Calculations on YFeF6 (No. 12) with SCAN+rVV10 yield a highest spin magnetic moment among all atomic sites of 4.290 Bohr magnetons.
Calculations on a slab model of the (11-20) surface of Ba4CaTe5 (thickness ≈ 10 Å, indexed as {110} in the underlying cubic cell, Sr substituted for the outermost Ba) with HSE06 yield an E_vac − E_CBM of 2.46 eV.
With HSE06+D3, we obtain for a sheet of LiCN4H2O (P-1) (1 layer) a geometric thickness (center to center of the outermost atoms) of 6.929 Å, a unit cell dimension a of 3.390 Å and a length of lattice vector b of 7.253 Å.
With r²SCAN, we obtain for Sn substituting for P (next to 4 Al) in GaAl5N3P3 (P3m1) (1 in 12) a unit cell dimension a of 3.480 Å, a lattice constant c of 17.35 Å, a mean distance between the dopant and its 4 nearest neighbours of 2.533 Å and a per-atom volume change ΔV/V0 of 1.304 %.
With BEEF-vdW, we obtain for Cs2NaLiTeSe (I212121) a me* of 0.26 m₀.
Calculations on YAuAgIn (No. 216) with PET-OMAD-S (machine-learned potential) yield a heat of formation of -0.58 eV per atom.
With r2SCAN+SOC, we obtain for Hf2Ta3Si4 (No. 14) a density of states within about 0.4 eV of the Fermi energy of 0.321 states/eV per atom.
With LDA, we obtain for an arsenic-for-sulfur substitution (next to 1 Mg and 3 Zn) in MgZn2S2Se (No. 8) (1 out of 12) a total magnetic moment per cell of 1 Bohr magnetons and a highest spin magnetic moment among all atomic sites of 0.473 Bohr magnetons.
Calculations on Bi substituting for Te (site 3 of 3) in TiPt2Se3Te3 (P3m1) (1 in 12) with LDA yield a density of states within about 0.4 eV of the Fermi energy of 0.549 states/eV per atom, a DOS spin polarization near EF of 12.20 %, a total magnetic moment per cell of 1.002 Bohr magnetons and a highest spin magnetic moment among all atomic sites of 0.209 Bohr magnetons.
With rVV10, we obtain for an arsenic-for-selenium substitution in ZrPtS2Se2 (No. 164) (1 out of 8) a substitution energy E_sub of 0.77 eV.
Calculations on CaPtSiGe2 (No. 107) with HSE06 yield a density of states within about 0.4 eV of the Fermi energy of 0.259 states/eV per atom.
With MACE-MPA-0 (machine-learned potential), we obtain for LaY2Cu(110) surface (No. 123) (9.9 Å thick) an E_surf of 0.77 J m⁻².
With TM, we obtain for InAlSe2(010) surface (No. 2) (10.1 Å thick) an IP of 5.06 eV.
Calculations on a bromine-for-tellurium substitution in Cd5S3Te2 (No. 8) (1 out of 6) with HSE06 yield a calculated maximum gap around the Fermi energy of 1.130 eV and a calculated occupied-unoccupied gap of 0.000 eV. Measurements on CdS0.6Te0.4 (alloy) find an optical gap of 1.54 eV (film, direct allowed transition, Tauc plot).
With HSE06, we obtain for Nb(111) surface (No. 227) (6.6 Å thick) (remark: doubtful: it includes the strain energy of another functional's geometry) an E_surf of 2.62 J m⁻². In experiments on Nb (Im-3m), the mean surface energy is 2.1 J/m² (high temperature, near melting point).
With r2SCAN+SOC, we obtain for an aluminum-for-gallium substitution in MgPt5Ga (No. 123) (1 out of 4) a density of states within about 0.4 eV of the Fermi energy of 0.723 states/eV per atom.
With SevenNet-0 (machine-learned potential), we obtain for SrIn2I4 (No. 12) a heat of formation of -1.13 eV per atom.
Calculations on a lead-for-silver substitution in AgAl6 (No. 166) (1 out of 4) with r²SCAN yield a density of states within about 0.4 eV of the Fermi energy of 0.335 states/eV per atom.
Calculations on Pd3Se (No. 82) with LDA (remark: doubtful: it includes the strain energy of another functional's geometry) yield a heat of formation of -0.07 eV per atom.
Calculations on Sc6WSi7 (No. 15) (dopants on mutually distant sites) with SevenNet-l3i5 (machine-learned potential) yield an E(pair) − E(isolated defects) of -0.234 eV.
With HSE06, we obtain for Er substituting for Sn in Ti2Sn (P63/mmc) (25% Er) a DOS spin polarization near EF of -14.38 %, a total magnetic moment per cell of 3.561 Bohr magnetons and a highest spin magnetic moment among all atomic sites of 3.163 Bohr magnetons.
Calculations on SrNi3Al2 (P6/mmm) with OFR2 yield a density of states within about 0.4 eV of the Fermi energy of 0.451 states/eV per atom.
Calculations on Fe2P2O7(010) surface (No. 12) (8.0 Å thick) with r²SCAN (remark: doubtful: the cells may differ in a second way, such as a distortion that only some of them made, so their differences needn't come from the stated change) yield an E_vac − E_CBM of 3.42 eV.
Calculations on neutral hydrogen at an interstitial site in Ni3Cu2Al (No. 147) (36-atom host supercell) with r²SCAN yield a maximum atomic displacement in the host lattice of 0.033 Å.
Calculations on BaSr3Cd4Sb4Br4 (No. 6) with PET-MAD-S 1.6 (machine-learned potential) yield a bulk modulus B0 of 24 GPa.
Calculations on Ti4Cu3O12 (No. 204) with PBEsol+DMFT yield a largest long-lived d-shell local moment in the paramagnetic state of 0.258 Bohr magnetons and a maximum equal-time d-shell moment of 0.849 Bohr magnetons.
With PBEsol, we obtain for MnNiP (P4/nmm) a C13 of 139.8 GPa, a C33 of 408.9 GPa, a C44 of 88.73 GPa, a highest spin magnetic moment among all atomic sites of 2.031 Bohr magnetons, a ν_VRH of 0.301 and a polycrystalline P-wave velocity of 6.846 km/s.
With vdW-DF2, we obtain for L21 MnFe2Si a density of states within about 0.4 eV of the Fermi energy of 0.805 states/eV per atom, a DOS spin polarization near EF of 85.74 % and a highest spin magnetic moment among all atomic sites of 2.271 Bohr magnetons.
With HSE06, we obtain for the (11-20) surface of PdCo2NiGe2 (P3m1) (4.0 Å film) (remark: doubtful) a work function of 4.48 eV.
Calculations on a neutral vacancy on the lanthanum sublattice in La2CrIr3P4 (No. 115) (30-atom host supercell) with r²SCAN (remark: not the ground state) yield a density of states within about 0.4 eV of the Fermi energy of 0.404 states/eV per atom, a DOS spin polarization near EF of 3.89 % and a highest spin magnetic moment among all atomic sites of 3.018 Bohr magnetons.
Calculations on a free-standing 2D crystal of ZrSn3Se8 (No. 10) (1-layer) with rVV10 yield an E_vac − E_CBM of 6.11 eV.
With HSE06, we obtain for a zinc-for-cobalt substitution in filled skutterudite Co4SnSb12 (1 out of 8) a density of states within about 0.4 eV of the Fermi energy of 0.269 states/eV per atom.